Simulation summary

| crystal | case | theory | remark | calculated Cd p gap-level centroid, E − E<sub>VBM</sub> [eV] | calculated bottom of the Cd p in-gap level, above E<sub>VBM</sub> [eV] | calculated upper edge of the Cd p gap level relative to the VBM [eV] | occupancy of the Cd p level in the band gap [%] | share on Cd of the Cd p level in the gap [%] |
|---|---|---|---|---|---|---|---|---|
| 4H-SiC (P63mc) with Cd on 6.25% of the C sites (3.0×10²¹ cm⁻³) | periodic array of neutral dopants, site beside 4 Si (hexagonal), at the undoped r2SCAN lattice, site symmetry 3m, no spin-orbit coupling | HSE06 on r2SCAN geometries | not checked against measurements; the structure may be peculiar to so small a cell; another form is close in energy, and other methods may prefer it | 3.25 | 3.01 | 3.40 | 0.0 | 32 |